First-principles data

1. (Ca, Hf) co-doped layered hexagonal GaN with 8.33% Ca and 8.33% Hf on the cation sites, layers held flat, Ga₄₀Ca₄Hf₄N₄₈ SQS supercell, one configuration, coherent with wurtzite (0001) at 0% biaxial strain: r²SCAN+rVV10 mean Bader net atomic charge on gallium 1.68 e, mean Bader net atomic charge on calcium 1.40 e, mean Bader net atomic charge on hafnium 2.37 e, mean Bader net atomic charge on nitrogen -1.71 e